First-principles data

formula, space group, system, theory, remark, result
LaGaOS2, Pbcm, interstitial H, r2SCAN with HSE06 band edges, -, transition level above valence band (+1/-1) 1.97 eV; transition level below conduction band (+1/-1) 1.07 eV
BiSrS2F, P4/nmm, "F-on-S antisite defect, Wyckoff position 2c at (0.25, 0.25, 0.81), growth conditions giving the defect its lowest formation energy", r2SCAN+rVV10 with HSE06 band edges, "further charges may be stable; By its imaginary polar vibration the perfect crystal would distort at 0 K, and these numbers are for the undistorted form", formation energy with Fermi level at valence band top (charge +1) -0.34 eV; formation energy with Fermi level at valence band top (charge 0) 0.88 eV
MgO, Fm-3m, B on Mg's site next to a vacancy of O, PBE0, B_Mg–v_O can rearrange into a lower defect, transition level above valence band (+3/+2) 3.11 eV; transition level above valence band (+2/+1) 4.24 eV; transition level above valence band (+1/0) 5.70 eV; transition level above valence band (0/-1) 6.14 eV
Sc6O, P-31m, "(0001) surface, ending in half a plane of O over 3 Sc", r2SCAN, -, surface energy 1.28 J/m2
alpha-quartz SiO2, P3221, vacancy of O next to interstitial H, HSE06, v_O–H_i(+3) is lower with its parts further apart; v_O–H_i(+3) may not be converged; shallow levels aren't counted, highest stable charge 3 e
zinc-blende GaAs, F-43m, In on Ga's site next to In on Ga's site, r2SCAN, -, "lowest energy found relative to the nearest pair (charge 0, 5.67 Å apart) -0.02 eV"
NbFeSr2O6(111) slab, Fm-3m, "outermost layer a half layer of Fe, subsurface SrO3, from the bulk band edges", HSE06, -, electron affinity 1.68 eV
MgN2H6Cl2, C2/m, Mn-on-Mg substitution, r2SCAN+rVV10 with HSE06 band edges, "The perfect crystal gains by a distortion that a defect or a carrier set off in another calculation, so it is probably unstable at 0 K, and these numbers are for the undistorted form", emission width at 300 K (electron capture at charge +1) 0.66 eV